First-principles data

With r2SCAN ΔSCF on r2SCAN+rVV10 geometries, we obtain for a surface Hf atom (bonded to 7 O, and to F of the adsorbate; 1.9 Å below the adsorbate-free surface's top heavy atom) beside intact adsorbed MoF6 on (-111)-oriented monoclinic HfO$_2$ after surface hydroxylation (2.3 × 10¹⁴ terminal and 2.3 × 10¹⁴ bridging OH groups/cm²) (coverage 0.76 per nm²) (remark: its lab check passed, but had no case like this; partly dissociated, with a bond stretched by over 18%; its calibration, in a metal, may not carry over; less sure for a transition metal in a compound) a Hf 4f7/2 BE (vs. E$_{vac}$ of the adsorbate-free surface, one-point calibration to experiment) of 21.75 eV.
With HSE06 ΔSCF on r2SCAN+rVV10 geometries, we obtain for a Hf atom (bonded to 4 Cl, and to F of the surface) of intact adsorbed HfCl4 on α-cristobalite SiO$_2$(101) slab with a surface F density of 4.9 atoms/nm² (coverage 0.61 per nm²) (remark: its lab check passed, but had no case like this; its calibration, in a metal, may not carry over; less sure for a transition metal in a compound) a Hf 4f7/2 BE (vs. E$_{vac}$ of the adsorbate-free surface, one-point calibration to experiment) of 23.68 eV.